Ba4SeTe3 (Pmmm, no. 47)
functional: GGA-PBEsol
lowest q = 0 optical phonon frequency ν_opt (minus sign if imaginary): 42.00 cm⁻¹
relative permittivity εr (electronic contribution, averaged over directions): 6.097
long-wavelength refractive index n∞ averaged over polarisation directions: 2.469

MgAgLiSiSe3Te (P1, no. 1)
functional: HSE
lowest q = 0 optical phonon frequency ν_opt (minus sign if imaginary): 48.29 cm⁻¹

ZnCuIr2 (P4mm, no. 99), uniaxial strain ∥ [100]: -1.5%
functional: HSE
lowest q = 0 optical phonon frequency ν_opt (minus sign if imaginary): 107.2 cm⁻¹

MoNbN (P31m, no. 157)
functional: GGA-PBEsol
lowest q = 0 optical phonon frequency ν_opt (minus sign if imaginary): 133.1 cm⁻¹
e-ph resistivity at 300 K (I ∥ ab): 75.06 uOhm cm
phonon contribution to the c-axis resistivity at 300 K: 49.59 uOhm cm
electron-phonon coupling strength λ: 0.766
average distance an electron travels between collisions at 300 K: 2.221 nm

PbAg2SrCl6 (R-3, no. 148), external pressure of 4.5 GPa
functional: GGA-PBEsol
lowest q = 0 optical phonon frequency ν_opt (minus sign if imaginary): 29.88 cm⁻¹
relative permittivity εr (electronic contribution, averaged over directions): 4.332
long-wavelength refractive index n∞ averaged over polarisation directions: 2.082
optical birefringence (extraordinary minus ordinary): 0.090

TlPO4 (I-4, no. 82)
functional: WC
lowest q = 0 optical phonon frequency ν_opt (minus sign if imaginary): 99.40 cm⁻¹

Ba3PCl3 (Pm-3m)
functional: PET-OMat-S (machine-learned potential)
lowest q = 0 optical phonon frequency ν_opt (minus sign if imaginary): 47.48 cm⁻¹
orientation-averaged phonon thermal conductivity at 300 K: 2.185 W/(m K)
Tr(κL)/3 at 300 K with zero isotopic mass variance: 2.192 W/(m K)

InScY2N4 (P4/mmm, no. 123), (001) biaxial strain, ε = +1.5%
functional: r²SCAN
lowest q = 0 optical phonon frequency ν_opt (minus sign if imaginary): -190.1 cm⁻¹

Heusler InAu2Zr
functional: HISS
lowest q = 0 optical phonon frequency ν_opt (minus sign if imaginary): 84.78 cm⁻¹

Rh3RuSr8 (Pm-3m, no. 221)
functional: GGA-PBEsol
lowest q = 0 optical phonon frequency ν_opt (minus sign if imaginary): -37.02 cm⁻¹

Ga2GeSe (I-42d), at 6 GPa
functional: HSE
lowest q = 0 optical phonon frequency ν_opt (minus sign if imaginary): 59.95 cm⁻¹

hcp Co (P63/mmc, no. 194), +2% strain along [1-100], no Poisson relaxation
functional: HSE
remark: doubtful: it relaxed to a cell whose proportions differ from the given one's by over 8%
lowest q = 0 optical phonon frequency ν_opt (minus sign if imaginary): 62.53 cm⁻¹

XeF2 (I4/mmm, no. 139), external pressure of 4 GPa
functional: PET-OMAD-S+D3(BJ) (machine-learned potential)
lowest q = 0 optical phonon frequency ν_opt (minus sign if imaginary): 169.9 cm⁻¹

SnLaSbO6 (P312, no. 149)
functional: r²SCAN
lowest q = 0 optical phonon frequency ν_opt (minus sign if imaginary): 123.1 cm⁻¹

Al6P5As (P3m1)
functional: GGA-PBEsol
lowest q = 0 optical phonon frequency ν_opt (minus sign if imaginary): 54.89 cm⁻¹
orientation-averaged phonon thermal conductivity at 300 K: 44.55 W/(m K)
phonon thermal conductivity perpendicular to the c-axis at 300 K: 53.69 W/(m K)
Tr(κL)/3 at 300 K with zero isotopic mass variance: 44.55 W/(m K)
relative permittivity εr (electronic contribution, averaged over directions): 8.510
long-wavelength refractive index n∞ averaged over polarisation directions: 2.917

MgHg4STe4 (I-4m2), at 1.5 GPa
functional: PET-OMat-S (machine-learned potential)
lowest q = 0 optical phonon frequency ν_opt (minus sign if imaginary): 13.91 cm⁻¹